According to LAK on r2SCAN geometries, a Zn atom (bonded to 4 O; 3.89 Å from the defect) at an O vacancy holding one H (charge -1; as H on metal; the missing O was bonded to 4 Zn; nearest metals Zn at 1.1 Å, Zn at 1.6 Å, Zn at 2.2 Å, Zn at 3.2 Å and Zn at 3.3 Å) in amorphous In-Ga-Zn oxide (In:Ga:Zn = 1:1:4) (remark: such values missed their lab check; a learned potential made the glass; metals trap two of the electrons, and in HSE06 such forms are almost never as stable as charge +1; includes a lasting rearrangement of the glass) has a nuclear quadrupole coupling constant C_Q of ⁶⁷Zn of 35.1 MHz.